Simulation summary

compound	case	theory	remark	result
A-lanthana	zirconium-on-lanthanum substitution (Zr_La), charge 0, spin 1/2, about Cs symmetry	DD-PBE0 on HSE06 geometries	this charge is never the stable one	net spin on all the La atoms 0.26 electrons; net spin on all the O atoms 0.42 electrons; net spin on all the Zr atoms 0.31 electrons
zircon (ZrSiO4)	complex formed by a lanthanum-on-zirconium substitution and a nitrogen-on-oxygen substitution (La_Zr–N_O), charge 0, spin 1, about Cs symmetry	r2SCAN on HSE06 geometries	the ground state is unsure	net spin on all the La atoms 0.02 electrons; net spin on all the N atoms 1.63 electrons; net spin on all the O atoms 0.37 electrons; net spin on all the Si atoms -0.01 electrons; net spin on all the Zr atoms -0.02 electrons